Calculated properties

MnHAsO$_{3}$ in P2$_{1}$
functional: r2SCAN+U
computed minimum vertical gap between the valence and conduction bands: 4.10 eV

dysprosium sulfide Dy$_{2}$S$_{3}$ in R$\bar{3}$c
functional: HSE06
remark: 4f levels left out
computed minimum vertical gap between the valence and conduction bands: 3.62 eV
experimental value: Dy2S3 (Th3P4 type, I-43d): optical gap 3.0 eV (approximate absorption edge, composition near Dy2S3)